Computed values

According to HSE, interstitial H neighboring Ga on the Al site in alpha-Al2O3 (net spin 1 μB at charge 0 and 0 μB at charge -1) (remark: one charge is never the lowest (negative U)) has a mass-weighted lattice relaxation ΔQ between the 0 and -1 charge states of 2.89 amu^½ Å and a largest atom displacement on changing charge state, 0/-1 of 0.27 Å.